Simulation summary

DFT-PBEsol run on KNaLi4Ag2I8 (Cm) finished: average bond length from Na to its 4 closest atoms = 3.068 Å, average bond length from K to its 4 closest atoms = 3.295 Å